conversion of surface-bound SiIOC(CH3)(CHC(CH3)(O)) to surface-bound SiOC(CH3)(CHC(CH3)(O)) plus one I adatom on the silicon-terminated (011) face of PtSi (b the shortest axis, c the longest)
functional: RPBE//rev-vdW-DF2
Ea from the adsorbed reactant: 0.42 eV

*Al(CH3)2Cl → *Al(CH3)2 + *Cl over Rh(211)
functional: RPBE//rev-vdW-DF2
remark: it probably has a faster way to split
Ea from the adsorbed reactant: 0.05 eV
apparent activation barrier, referenced to the gas-phase reactant: -1.33 eV

*CH2CCHCCH → *CHCCHCCH + *H over Mo(321)
functional: optB88-vdW//rev-vdW-DF2
remark: the same calculation in rev-vdW-DF2 missed its lab check
Ea from the adsorbed reactant: 0.49 eV
apparent activation barrier, referenced to the gas-phase reactant: -5.20 eV

MoOI(ads) → MoO(ads) + I(ads) on hexagonal MoSi2(10-11) (Si termination)
functional: r2SCAN+rVV10//rev-vdW-DF2
remark: the same calculation in rev-vdW-DF2 missed its lab check
Ea from the adsorbed reactant: 0.83 eV